| formula | case | method | CQ(¹¹B) [MHz] | spin-up minus spin-down electron count in the atom's Voronoi cell [electrons] |
|---|---|---|---|---|
| zincblende boron nitride | Zn substituting for B, charge +1, spin 1, about C3v symmetry, nucleus: B with 4 N at 1.56 to 1.57 Å, 2.8 Å from the atom with the most spin, mean of 3 alike | r2SCAN on HSE06 geometries | -0.09 | -0.002 |